PBEsol predicts that Li2Cd2Zn in R-3m has a formation enthalpy of -0.2 eV atom⁻¹. PBE gives BeCaB in P-6m2 a formation enthalpy of 0.2 eV atom⁻¹. r²SCAN gives MoTaCsO6 in Cc a formation enthalpy of -2.6 eV atom⁻¹. r²SCAN predicts that Y2Tc3Ru in P63/mmc has a formation enthalpy of -0.2 eV atom⁻¹. r²SCAN gives AlGaCdTe4 in I-4 a formation enthalpy of -0.5 eV atom⁻¹. optB86b-vdW gives Li2PdPt in R-3m a formation enthalpy of -0.5 eV atom⁻¹. r²SCAN+rVV10 gives ScNHI in Cmcm a formation enthalpy of -1.3 eV atom⁻¹. r²SCAN+rVV10 gives Zr2CBi2 in P-3m1 a formation enthalpy of -0.7 eV atom⁻¹.